DFT results

[r2SCAN] orthorhombic Zn3Au2 (space group Cmcm, No. 63): formation enthalpy = -0.21 eV/atom
[r2SCAN] orthorhombic PtHfSi (space group Pnma, No. 62): main component Vzz of the EFG tensor at Hf = -9.29 ×10²¹ V/m², (Vxx − Vyy)/Vzz at the Hf site = 0.01, absolute value of eQV_zz/h at the hafnium nucleus = 757 MHz, highest Hf NQR frequency = 162 MHz, main component Vzz of the EFG tensor at Si = 1.89 ×10²¹ V/m², (Vxx − Vyy)/Vzz at the Si site = 0.06
[r2SCAN+rVV10] monoclinic C5H10Br2O2 (space group P21/c, No. 14): conduction-band effective mass at 20° from the c axis = 2.2 m_e, electron eff. mass (20° off the (100) normal) = 3.3 m_e, me* along b = 3.9 m_e
[r2SCAN+rVV10] C11H23N3OS2 (space group P-1): ⟨q_Bader⟩(C) = 0.28 e, ⟨q_Bader⟩(H) = 0.09 e, ⟨q_Bader⟩(O) = -1.18 e, ⟨q_Bader⟩(N) = -1.12 e, ⟨q_Bader⟩(S) = -0.26 e